Computed values

| Formula | Space group | Method | Remark | Highest Γ-point phonon frequency [cm-1] |
|---|---|---|---|---|
| PtLi$_{8}$O$_{6}$ | R$\bar{3}$, No. 148 | DFT (PBEsol) | without LO-TO splitting | 659 |